Simulation summary

r²SCAN's bands fitted to HSE06's (with spin-orbit coupling) predicts that Cu2AuVSe4 [P31] (temperature: 600, bands: hse06, doping: 19) has a signed HSE06+SOC energy gap of the underlying bands (negative = overlap) of 1.58 eV.